DFT results

* cubic AlGa7P8 in No. 216, vacant P site, site 16e at 0.88 0.88 0.88, in the growth that favours it most: r2SCAN with HSE06 band edges (remark: further charges may be stable) formation energy E_f of the defect with charge +3 for a Fermi level at the top of the valence band 1.22 eV, formation energy E_f of the defect with charge +2 for a Fermi level at the top of the valence band 1.48 eV, formation energy E_f of the defect with charge +1 for a Fermi level at the top of the valence band 1.62 eV, formation energy E_f of the defect with charge 0 for a Fermi level at the top of the valence band 2.84 eV, formation energy E_f of the defect with charge -1 for a Fermi level at the top of the valence band 4.17 eV, formation energy E_f of the defect with charge -2 for a Fermi level at the top of the valence band 6.06 eV
* tetragonal CaSe2Sr in No. 129, F atom occupying a Se lattice site, site 2c at 0.25 0.25 0.38, in the growth that favours it most: r2SCAN+rVV10 with HSE06 band edges (remark: further charges may be stable) formation energy E_f of the defect with charge +1 for a Fermi level at the top of the valence band -1.48 eV, formation energy E_f of the defect with charge -1 for a Fermi level at the top of the valence band 4.73 eV